Computed values

Within LAK on r2SCAN geometries, an O atom (bonded to 3 In and 1 Ga at 1.97 to 2.22 Å) in a-InGaO (In:Ga = 3:1) (melt-quench model no. 3, without defects) (remark: such values missed their lab check; a learned potential made the glass) is found to have a quadrupole coupling C_Q of ¹⁷O of -2.81 MHz.
An O atom (bonded to 2 In and 1 Zn; 2.28 Å from the defect) at interstitial H (charge +1; as a hydroxyl; nearest metals In at 2.6 Å, In at 2.7 Å, In at 2.7 Å, Zn at 2.7 Å and Zn at 3.6 Å) in a-InGaZnO4 (low density, 5.24 g/cc) was studied in r2SCAN (remark: such values missed their lab check; a learned potential made the glass), where its quadrupole coupling C_Q of ¹⁷O equals 3.21 MHz and its field-gradient asymmetry η equals 0.47.
Within HSE06 on r2SCAN geometries, an O atom (bonded to 2 In and 2 Ga; 3.40 Å from the defect) at interstitial H (charge +1; as a hydroxyl; nearest metals Zn at 2.3 Å, Zn at 2.5 Å, In at 2.7 Å, Ga at 2.9 Å and Ga at 3.0 Å) in amorphous indium gallium zinc oxide with an atomic ratio of In:Ga:Zn = 2:2:1 (remark: such values missed their lab check; a learned potential made the glass; includes a lasting rearrangement of the glass) is found to have a quadrupole coupling C_Q of ¹⁷O of -2.25 MHz.
Within HSE06 on r2SCAN geometries, an O atom (bonded to 1 In and 2 Ga; 1.85 Å from the defect) at interstitial H (charge +1; as a hydroxyl; nearest metals In at 2.6 Å, Ga at 2.8 Å, In at 2.8 Å, Ga at 3.0 Å and Ga at 3.0 Å) in a-InGaO (In:Ga = 1:1) (remark: such values missed their lab check; a learned potential made the glass) is found to have a quadrupole coupling C_Q of ¹⁷O of 3.62 MHz.
An O atom (of a hydroxyl; neighbours Ga at 1.83 Å (which has 4 O), Ga at 1.93 Å (5 O); H at 1.019 Å; 1.02 Å from the defect) at interstitial H (charge -1; as a hydroxyl; nearest metals Ga at 2.2 Å, Ga at 2.7 Å, Ga at 3.0 Å, Ga at 3.2 Å and Ga at 3.3 Å) in Ga2O3 (amorphous) was studied in r2SCAN (remark: such values missed their lab check; a learned potential made the glass; metals trap two of the electrons, and in HSE06 such forms are almost never as stable as charge +1; includes a lasting rearrangement of the glass), where its quadrupole coupling C_Q of ¹⁷O equals 6.57 MHz and its field-gradient asymmetry η equals 0.38.
Within HSE06 on r2SCAN geometries, an O atom (bonded to 2 In and 2 Zn; 2.75 Å from the defect) at an O vacancy holding one H (charge -1; as H on metal; the missing O was bonded to 3 In and 1 Zn; nearest metals In at 1.7 Å, Zn at 2.0 Å, Zn at 2.2 Å, Zn at 2.7 Å and Zn at 3.0 Å) in a-InZnO (In:Zn = 1:3) (remark: such values missed their lab check; a learned potential made the glass; it may ionize in a larger cell; metals trap two of the electrons, and in HSE06 such forms are almost never as stable as charge +1; the sign means little, as η is near 1) is found to have a quadrupole coupling C_Q of ¹⁷O of -1.94 MHz.
Within r2SCAN, an O atom (bonded to 1 Ga and 2 Zn; 3.69 Å from the defect) at interstitial H (charge +1; as a hydroxyl; nearest metals Zn at 2.4 Å, In at 2.5 Å, In at 2.8 Å, In at 3.0 Å and In at 3.1 Å) in amorphous indium gallium zinc oxide with an atomic ratio of In:Ga:Zn = 5:1:3 (remark: such values missed their lab check; a learned potential made the glass) is found to have a quadrupole coupling C_Q of ¹⁷O of 4.88 MHz and a field-gradient asymmetry η of 0.53.
Within r2SCAN, an O atom (bonded to 4 In; 3.49 Å from the defect) at interstitial H (charge -1; as a hydroxyl; nearest metals Ga at 2.4 Å, In at 2.7 Å, In at 2.7 Å, In at 2.8 Å and In at 2.8 Å) in amorphous indium gallium zinc oxide with an atomic ratio of In:Ga:Zn = 2:1:1 (remark: such values missed their lab check; a learned potential made the glass; metals trap two of the electrons, and in HSE06 such forms are almost never as stable as charge +1; the sign means little, as η is near 1) is found to have a quadrupole coupling C_Q of ¹⁷O of 1.85 MHz and a field-gradient asymmetry η of 0.99.
Within HSE06 on r2SCAN geometries, an O atom (bonded to 2 In and 2 Zn at 1.97 to 2.24 Å) in a-InZnO (In:Zn = 1:1) (melt-quench model no. 3, without defects) (remark: such values missed their lab check; a learned potential made the glass) is found to have a quadrupole coupling C_Q of ¹⁷O of 2.31 MHz.
Within HSE06 on r2SCAN geometries, an O atom (bonded to 1 In, 1 Ga and 1 Zn; 1.81 Å from the defect) at interstitial H (charge +1; as a hydroxyl; nearest metals Ga at 2.4 Å, Ga at 2.6 Å, In at 2.8 Å, Zn at 3.1 Å and In at 3.3 Å) in amorphous indium gallium zinc oxide with an atomic ratio of In:Ga:Zn = 1:1:2 (remark: such values missed their lab check; a learned potential made the glass; the sign means little, as η is near 1) is found to have a quadrupole coupling C_Q of ¹⁷O of 3.83 MHz.
An O atom (bonded to 4 In; 3.67 Å from the defect) at interstitial H (charge +1; as a hydroxyl; nearest metals Zn at 2.6 Å, Zn at 2.6 Å, In at 2.6 Å, Zn at 2.8 Å and Zn at 2.8 Å) in amorphous In-Ga-Zn oxide (In:Ga:Zn = 5:1:6) was studied in r2SCAN (remark: such values missed their lab check; a learned potential made the glass; includes a lasting rearrangement of the glass), where its quadrupole coupling C_Q of ¹⁷O equals -2.35 MHz and its field-gradient asymmetry η equals 0.55.
Within r2SCAN, an O atom (neighbours Ga at 1.86 Å (which has 4 O), Ga at 1.86 Å (4 O), Zn at 2.06 Å (4 O); 2.3 Å from the defect) at an O vacancy (charge +2; the missing O was bonded to 1 In, 1 Ga and 1 Zn; nearest metals Ga at 2.3 Å, Zn at 2.4 Å, In at 2.5 Å, Ga at 2.7 Å and Zn at 3.2 Å) in amorphous indium gallium zinc oxide with an atomic ratio of In:Ga:Zn = 1:3:6 (remark: such values missed their lab check; a learned potential made the glass) is found to have a quadrupole coupling C_Q of ¹⁷O of -4.00 MHz and a field-gradient asymmetry η of 0.66.
Within LAK on r2SCAN geometries, an O atom (bonded to 3 Ga; to 1 In and 3 Ga without the defect; 3.33 Å from the defect) at interstitial H (charge -1; as a hydroxyl; nearest metals Ga at 2.6 Å, In at 2.7 Å, In at 2.8 Å, In at 2.9 Å and Zn at 2.9 Å) in amorphous indium gallium zinc oxide with an atomic ratio of In:Ga:Zn = 1:4:1 (remark: such values missed their lab check; a learned potential made the glass; metals trap two of the electrons, and in HSE06 such forms are almost never as stable as charge +1; includes a lasting rearrangement of the glass) is found to have a quadrupole coupling C_Q of ¹⁷O of 5.36 MHz.
An O atom (neighbours Ga at 1.81 Å (which has 3 O), Ga at 1.88 Å (5 O), In at 2.12 Å (5 O); 2.1 Å from the defect) at an O vacancy holding one H (charge -1; as H on metal; the missing O was bonded to 1 In, 2 Ga and 1 Zn; nearest metals Ga at 1.3 Å, In at 1.7 Å, Zn at 2.7 Å, Ga at 3.1 Å and Zn at 3.3 Å) in amorphous indium gallium zinc oxide with an atomic ratio of In:Ga:Zn = 2:1:3 was studied in LAK on r2SCAN geometries (remark: such values missed their lab check; a learned potential made the glass; metals trap two of the electrons, and in HSE06 such forms are almost never as stable as charge +1), where its quadrupole coupling C_Q of ¹⁷O equals 4.77 MHz and its field-gradient asymmetry η equals 0.26.
Within r2SCAN, an O atom (bonded to 4 In; to 5 In without the defect; 2.97 Å from the defect) at an O vacancy (charge +2; the missing O was bonded to 3 In; nearest metals In at 2.1 Å, In at 2.5 Å, In at 3.3 Å, In at 3.4 Å and In at 3.5 Å) in In2O3 (amorphous) (remark: such values missed their lab check; a learned potential made the glass; includes a lasting rearrangement of the glass) is found to have a quadrupole coupling C_Q of ¹⁷O of 2.17 MHz and a field-gradient asymmetry η of 0.66.
Within HSE06 on r2SCAN geometries, an O atom (neighbours Ga at 1.81 Å (which has 5 O), Ga at 1.83 Å (4 O), Zn at 1.92 Å (4 O); 3.01 Å from the defect) at an O vacancy holding one H (charge -1; as H on metal; the missing O was bonded to 2 Ga and 1 Zn; nearest metals Ga at 1.7 Å, Zn at 1.8 Å, Ga at 2.5 Å, Zn at 3.1 Å and Zn at 3.3 Å) in a-GaZnO (Ga:Zn = 1:5) (remark: such values missed their lab check; a learned potential made the glass; metals trap two of the electrons, and in HSE06 such forms are almost never as stable as charge +1) is found to have a quadrupole coupling C_Q of ¹⁷O of 4.13 MHz and a field-gradient asymmetry η of 0.46.
An O atom (bonded to 3 In; 3.12 Å from the defect) at interstitial H (charge -1; as H on metal; nearest metals In at 1.8 Å, In at 2.0 Å, Ga at 2.8 Å, Zn at 3.3 Å and Zn at 3.4 Å) in amorphous indium gallium zinc oxide with an atomic ratio of In:Ga:Zn = 4:2:3 was studied in LAK on r2SCAN geometries (remark: such values missed their lab check; a learned potential made the glass; usually not the lowest form at this charge; includes a lasting rearrangement of the glass), where its quadrupole coupling C_Q of ¹⁷O equals -3.05 MHz.
Within LAK on r2SCAN geometries, an O atom (bonded to 1 Ga and 3 Zn; 3.22 Å from the defect) at an O vacancy holding one H (charge -1; as H on metal; the missing O was bonded to 2 Ga and 1 Zn; nearest metals Zn at 1.6 Å, Ga at 1.8 Å, Zn at 3.0 Å, Ga at 3.2 Å and Zn at 3.3 Å) in a-GaZnO (Ga:Zn = 1:2) (remark: such values missed their lab check; a learned potential made the glass; metals trap two of the electrons, and in HSE06 such forms are almost never as stable as charge +1) is found to have a quadrupole coupling C_Q of ¹⁷O of 2.73 MHz.
Within HSE06 on r2SCAN geometries, an O atom (neighbours Ga at 1.80 Å (which has 4 O), Ga at 1.83 Å (4 O), In at 2.22 Å (4 O); 3.0 Å from the defect) at an O vacancy (charge 0; the missing O was bonded to 1 In and 3 Ga; nearest metals In at 1.8 Å, Ga at 1.9 Å, Ga at 2.3 Å, Ga at 2.3 Å and Ga at 3.2 Å) in a-InGaO (In:Ga = 1:2) (remark: such values missed their lab check; a learned potential made the glass) is found to have a quadrupole coupling C_Q of ¹⁷O of 5.09 MHz and a field-gradient asymmetry η of 0.44.
An O atom (bonded to 2 In, 1 Ga and 1 Zn; to 2 In and 1 Ga without the defect; 2.80 Å from the defect) at interstitial H (charge -1; as H on metal; nearest metals Zn at 1.8 Å, In at 1.8 Å, In at 2.8 Å, Ga at 2.9 Å and In at 3.0 Å) in amorphous indium gallium zinc oxide with an atomic ratio of In:Ga:Zn = 4:1:1 was studied in LAK on r2SCAN geometries (remark: such values missed their lab check; a learned potential made the glass; usually not the lowest form at this charge), where its quadrupole coupling C_Q of ¹⁷O equals -3.67 MHz.
Within LAK on r2SCAN geometries, an O atom (bonded to 3 In; 3.56 Å from the defect) at an O vacancy holding one H (charge -1; as H on metal; the missing O was bonded to 3 In and 1 Zn; nearest metals In at 1.7 Å, In at 2.0 Å, In at 2.3 Å, In at 3.5 Å and In at 3.9 Å) in amorphous indium gallium zinc oxide with an atomic ratio of In:Ga:Zn = 10:1:1 (remark: such values missed their lab check; a learned potential made the glass; it may ionize in a larger cell; metals trap two of the electrons, and in HSE06 such forms are almost never as stable as charge +1) is found to have a quadrupole coupling C_Q of ¹⁷O of -4.79 MHz.
An O atom (bonded to 4 In; 3.43 Å from the defect) at an O vacancy holding two H (charge 0; as two H on metals; the missing O was bonded to 2 In, 1 Ga and 1 Zn; nearest metals Zn at 1.9 Å, In at 2.2 Å, Ga at 2.3 Å, In at 2.6 Å and Zn at 3.1 Å) in amorphous In-Ga-Zn oxide (In:Ga:Zn = 2:1:2) was studied in HSE06 on r2SCAN geometries (remark: such values missed their lab check; a learned potential made the glass; includes a lasting rearrangement of the glass), where its quadrupole coupling C_Q of ¹⁷O equals -0.94 MHz.
An O atom (bonded to 1 In, 1 Ga and 1 Zn; 3.39 Å from the defect) at an O vacancy (charge 0; the missing O was bonded to 2 Ga and 1 Zn; nearest metals Ga at 1.5 Å, Ga at 1.6 Å, Zn at 2.1 Å, Zn at 3.4 Å and Ga at 3.5 Å) in amorphous indium gallium zinc oxide with an atomic ratio of In:Ga:Zn = 1:2:1 was studied in r2SCAN (remark: such values missed their lab check; a learned potential made the glass), where its quadrupole coupling C_Q of ¹⁷O equals 4.95 MHz and its field-gradient asymmetry η equals 0.77.
Within r2SCAN with semicore states, an O atom (bonded to 1 In, 1 Ga and 2 Zn at 1.90 to 2.23 Å) in amorphous In-Ga-Zn oxide (In:Ga:Zn = 3:1:2) (defect-free, quenched sample 7) (remark: such values missed their lab check; a learned potential made the glass) is found to have a quadrupole coupling C_Q of ¹⁷O of 1.82 MHz.